Computed values

According to PBEsol on HSE06 geometries, Al on Sn's site next to Ta on Sn's site in rutile SnO2 [P42/mnm] (charge +1, spin 1/2, about Cs symmetry, nucleus: Sn with 6 O at 2.01 to 2.21 Å, 2.21 Å from the atom with the most spin) (remark: the isotropic part lacks core polarization) has an isotropic component of the tin-119 hyperfine tensor of 118 MHz and an anisotropic part (A∥ − a)/2 of the ¹¹⁹Sn hyperfine interaction of 3.21 MHz. At the HSE06 level, Mg on Zn's site next to Sn on Zn's site in wurtzite ZnO [P63mc] (charge +1, spin 1/2, about Cs symmetry, nucleus: Sn with 4 O at 2.02 to 2.03 Å, part of the defect and with the most spin) (remark: probably depends on the cell's size; the isotropic part lacks core polarization) shows an isotropic component of the tin-119 hyperfine tensor of -9440 MHz and an anisotropic part (A∥ − a)/2 of the ¹¹⁹Sn hyperfine interaction of -0.29 MHz.